Q: What does r2SCAN+rVV10 shifted to the HSE06 gap give for C4H4N4O (P21/c)?
A: The refractive index at 589 nm (at 10° from a) is 1.54, the refractive index at 589 nm (along b) is 1.68 and the refractive index at 589 nm (at 27° from c) is 1.75.

Task: estimate the r2SCAN shifted to the HSE06 gap result for RbNaPbF6 (P312).
Answer: refractive index at 589 nm (across c) 1.43 and refractive index at 589 nm (along c) 1.42